Computed values

DD-PBE0 on HSE06 geometries run on diamond cubic Si, Au–Te complex (Au_Si–Te_Si), charge 0, spin 1/2, about Cs symmetry, nucleus: Au with 3 Si at 2.35 to 2.38 Å and 1 Te at 2.75 Å, part of the defect and with the most spin (remark: transition-metal guests' couplings missed their lab check; the orbital term is left out, and may be large) finished: A_iso(¹⁹⁷Au) = -33.2 MHz, ¹⁹⁷Au hyperfine anisotropy parameter (A∥ − a_iso)/2 = 19.0 MHz